Computed values

interstitially O-doped Σ9 (114)[11̄0] symmetric tilt GB of bcc Mo, one O atom per 0.21 nm² of boundary, pulled along its normal at 0 K with the lateral lattice held, 36-site bicrystal 4.5 Å across at its narrowest with boundaries 14 Å apart, strain counted from the clean bicrystal's length | DFT (r2SCAN) | distance between the Mo-Mo neighbours that the load stretches most (at the highest stress) 3.21 Å | radius of the largest void, to the nearest nucleus (at the highest stress) 2.2 Å | largest lateral slip between neighbouring atoms (at the highest stress) 0.2 Å